Simulation summary

| compound | symmetry | case | method | remark | result |
|---|---|---|---|---|---|
| CrFeIr2 | P2/m, monoclinic | - | PET-OMat-S (machine-learned potential) | - | volume 13 Å³ per atom |
| CoPt2AgAl4 | Pmmm, orthorhombic | - | mBEEF | - | net moment 0.1 μB per atom |
| Li3NbS2Se2 | Cmm2, orthorhombic | - | r²SCAN | - | computed band gap 2.8 eV |
| Co5Pd3 | Pmm2, orthorhombic | - | TASK | - | density of states within about 0.2 eV of the Fermi level 0.749 states/eV per atom; spin polarisation near the Fermi level -69.24 %; largest spin moment on one atom 2.143 μB |
| Mo6Pt7 | R-3m, rhombohedral | - | EAM (force field) | doubtful: the cell is unstable against strain in DFT | shear modulus (Hill average) 79.43 GPa; Young's modulus (Hill average) 214.2 GPa; elastic constant C11 366.2 GPa; elastic constant C12 196.0 GPa; elastic constant C13 169.9 GPa; elastic constant C33 322.4 GPa |
| zinc blende InSb | F-43m, cubic | -1.6% (110) biaxial strain | SG4 | - | energy relative to the unstrained cell 4.372 meV/atom; mean in-plane stress, positive in tension -1.292 GPa |
| Hf6C | P-31m, trigonal | - | GGA-PBEsol | - | volume 20 Å³ per atom |
| YNi2Cd | P63/mmc | - | r²SCAN | - | density 7.622 g/cm³; mean distance to the nearest neighbour 2.674 Å; lattice constant a 4.408 Å; lattice constant c 8.252 Å; mean distance from the Cd site to its 6 nearest neighbours 2.656 Å |
| MnRu4Pb3 | I4/mmm, tetragonal | -0.8% (001) biaxial strain | r²SCAN | - | density of states within about 0.4 eV of the Fermi level 0.607 states/eV per atom; largest spin moment on one atom 4.051 μB; energy relative to the unstrained cell 1.962 meV/atom; mean in-plane stress, positive in tension -2.237 GPa |
| Ta2SnS2Se4 | P3m1, trigonal | - | r²SCAN+D3(BJ) | - | volume 23 Å³ per atom |
| HfAsO4F | C2/m | - | SevenNet-0 (machine-learned potential) | - | volume 13 Å³ per atom |
| Sc6NiPt3Cu6 | P-6, hexagonal | - | OFR2 | - | density of states within about 0.4 eV of the Fermi level 0.679 states/eV per atom |
| C2H6Cl5TaTe | Cmc2_1, orthorhombic | [010]–[001] shear strain: +1.8% | MACE-MPA-0+D3(BJ) (machine-learned potential) | - | energy relative to the unstrained cell 0.096 meV/atom; shear stress 0.098 GPa |
| Nb3P4 | Immm, orthorhombic | - | GGA-PBEsol | - | energy of formation -0.4 eV per atom |
| Sn3Cd2S5 | R3m, rhombohedral | - | vdW-DF-C09 | - | hole mass (harmonic mean over directions) 0.608 m_e |
| MgHf2Pt4Zn | R-3m | +2.4% uniaxial strain along [0001] | r²SCAN+SOC | - | density of states within about 0.2 eV of the Fermi level 0.463 states/eV per atom; energy relative to the unstrained cell 3.874 meV/atom; uniaxial stress, positive in tension 2.762 GPa |